First-principles data

Task: estimate the r²SCAN result for Hf3ScC2Te2 (P-6m2, hexagonal).
Answer: cell volume per atom 17.7 Å3/atom

Q: What does r²SCAN give for Fe3CoTa4 (P4/mmm, tetragonal)?
A: The cell volume per atom is 14.4 Å3/atom.

Q: What does PET-OMat-S (machine-learned potential) give for Rb4ZnCdGeSn (Cm) (Cm order with 50% unlike pairs)?
A: The cell volume per atom is 39.9 Å3/atom.

Q: What does r²SCAN give for Co7Fe (Cmmm, orthorhombic)?
A: The cell volume per atom is 10.9 Å3/atom.